{"compound": "MnPtNi₂", "space_group": "No. 123", "method": "PBEsol+SOC", "density of states within about 0.2 eV of the Fermi level [states/eV per atom]": 1.036, "largest spin moment on one atom [μB]": 3.247, "largest orbital moment on one atom, in size [μB]": 0.073}